Simulation summary

DFT (PBEsol) gives RbAg3Au2 (No. 191) a phonon-limited resistivity along the most conductive direction at 300 K, including spin-orbit coupling of 5.05 μΩ-cm, a ρ_max/ρ_min over crystal directions (SOC included) of 2.47, a Ziman resistivity ρ_e-ph at T = 77 K with spin-orbit coupling (SOC) of 1.88 μΩ-cm, a relative temperature coefficient of the electron-phonon resistivity, d(ln ρ)/dT, at 300 K with spin-orbit coupling (SOC) of 0.340 % per K, a τ_Drude (300 K, SOC) of 20.8 fs and an unscreened plasma energy ħω_p (PBEsol, spin-orbit interaction included) of 5.30 eV.
DFT (PBEsol) predicts that RbZn2Sb2 (No. 139) has a phonon-limited resistivity along the most conductive direction at 300 K, including spin-orbit coupling of 24.10 μΩ-cm, a ρ_max/ρ_min over crystal directions (SOC included) of 132.95, a Ziman resistivity ρ_e-ph at T = 77 K with spin-orbit coupling (SOC) of 8.25 μΩ-cm, a relative temperature coefficient of the electron-phonon resistivity, d(ln ρ)/dT, at 300 K with spin-orbit coupling (SOC) of 0.340 % per K, a τ_Drude (300 K, SOC) of 8.7 fs and an unscreened plasma energy ħω_p (PBEsol, spin-orbit interaction included) of 3.95 eV.